First-principles data

With r2SCAN, we obtain for GaZnFe6 (space group R-3m, No. 166) a net moment of 1.97 μB/atom.
With PBE, we obtain for DyMg7 (space group Pmmn) a volume of 23.9 Å³/atom.